Computed values

Crystal  System  Method  Remark  Result
CoSi$_{2}$(111) with Si–Co–Si trilayer termination and 24.6 O atoms nm⁻² adsorbed on the initially clean surface  cell area 1.10 nm²  r2SCAN+rVV10  a rebuilt layer, which a real surface needn't reach; from a provisional projection; the slab may be too thin  avg. ICOHP (Co–Si back bonds, intact), before modification, surface Co binding 1 added O -2.12 eV; mean ICOHP of remaining cobalt–silicon back bonds after the modification at surface Co attached to 1 added O -2.61 eV
4H-SiC(000$\bar{1}$):H (1 ML H on the top C layer) after substitution of 3.1 H nm⁻² by I  cell area 0.98 nm²  r2SCAN+rVV10  from a provisional projection; on the hexagonally stacked one of this polytype's two terraces  avg. ICOHP (C–Si back bonds, intact), before modification, surface C binding 1 added I -7.27 eV; mean ICOHP of remaining carbon–silicon back bonds after the modification at surface C attached to 1 added I -7.28 eV